Hf2N2S (P6_3/mmc, #194) by mTASK → harmonic average of the effective mass of holes over crystal directions 0.446 m₀
cesium strontium bismuth bromide CsSrBiBr6 (P312, #149) by optPBE-vdW → mean atomic volume 44 Å3/atom
Ti3Sn2S5Se5 (P3m1, #156), under an applied pressure of 2 GPa by r2SCAN+D3(BJ) → lowest zone-center optical phonon frequency (negative if imaginary) 19.28 cm-1
wulfenite (lead molybdenum oxide) by vdW-DF-cx (remark: doubtful: it includes the strain energy of another functional's geometry) → ΔE_f -2.0 eV atom⁻¹; vs experiment: formation enthalpy = -1051.9 kJ/mol (wulfenite, 298.15 K)
CuAgZnSiSTe3 (P1), -1.6% biaxial strain in the (001) plane by HSE → computed min. direct gap 1.182 eV, total energy per atom referenced to zero strain 2.731 meV/atom, average in-plane stress (tensile positive) -1.064 GPa
ScAl2CNO (R-3m, #166), +3% strain applied along the [11-20] axis by r²SCAN → mean atomic volume 11 Å3/atom
Te2O3F2 (P-1, #2), biaxially strained by +2% in the (001) plane by rev-vdW-DF2 → computed energy band gap 3.4 eV
Ga2BP3 (I-4m2, #119) by r²SCAN → m_e* 0.34 m₀
BaCdCO3F2 (P6_3/m, #176), constrained to the BaZnCO3F2 lattice by HSE03 → computed min. direct gap 5.392 eV
CaRu2S2O4 (C2, #5) by MACE-MPA-0 (machine-learned potential) (remark: doubtful: it relaxed to a cell whose proportions differ from the given one's by over 8%) → mean atomic volume 15 Å3/atom
In2Al3N5 (I-4m2) by r2SCAN+D4 → mean atomic volume 12 Å3/atom
HgSnAs2 (I-42d) by GGA-PBEsol → ΔE_f 0.0 eV atom⁻¹
barium strontium niobium oxide Ba3SrNb2O9 (P-3m1, #164), biaxially strained by +1.2% in the (0001) plane by M08-SO → computed min. direct gap 7.392 eV
PdPt2In3 intermetallic (P-3m1, #164) by HSE → ΔE_f -0.6 eV atom⁻¹
K2ZrTeO6 (Fm-3m) by SevenNet-0 (machine-learned potential) → incompressibility 145 GPa
ordered Mg0.6Zn0.4O (C2/m, #12), +1.5% biaxial strain in (010), no Poisson relaxation by r²SCAN → computed min. direct gap 3.405 eV